crystal & space group & system & theory & remark & result \\
\hline
θ-TaN & P-6m2 & +1.5% biaxial strain in the (0001) plane & PBE & - & density of states within about 0.2 eV of the Fermi energy 0.036 states/eV per atom; total energy per atom referenced to zero strain 11.62 meV/atom; average in-plane stress (tensile positive) 11.07 GPa \\
As & Pm-3m & - & PBE+D4 & doubtful & density of states within about 0.2 eV of the Fermi energy 0.421 states/eV per atom \\
rhombohedral GeSb$_{2}$Se$_{2}$Te$_{2}$ & R$\bar{3}$m & biaxially strained by +3% in the (0001) plane, cell otherwise fixed & r2SCAN & - & density of states within about 0.2 eV of the Fermi energy 0.095 states/eV per atom; total energy per atom referenced to zero strain 16.88 meV/atom; average in-plane stress (tensile positive) 3.136 GPa \\
cubic LiZrPt$_{2}$ & Fm$\bar{3}$m & pressure: 6 GPa & PW91 & - & density of states within about 0.2 eV of the Fermi energy 0.471 states/eV per atom; average Fermi velocity 7.510 10⁵ m/s \\
orthorhombic ordered W$_{0.6}$Mo$_{0.4}$ & Fmmm & -3.6% biaxial strain parallel to (100) & revPBE & - & density of states within about 0.2 eV of the Fermi energy 0.527 states/eV per atom \\
orthorhombic NbMo & Cmmm & -1.5% biaxial strain parallel to (100) & r2SCAN & - & density of states within about 0.2 eV of the Fermi energy 0.604 states/eV per atom; average Fermi velocity 7.840 10⁵ m/s; total energy per atom referenced to zero strain 10.88 meV/atom; average in-plane stress (tensile positive) -6.691 GPa \\
orthorhombic MgCuZn & Imma & uniaxial strain ∥ [100]: +3% & PBE & - & density of states within about 0.2 eV of the Fermi energy 0.239 states/eV per atom \\
cubic BeCu$_{2}$ & Fd$\bar{3}$m & - & r2SCAN & - & density of states within about 0.2 eV of the Fermi energy 0.448 states/eV per atom \\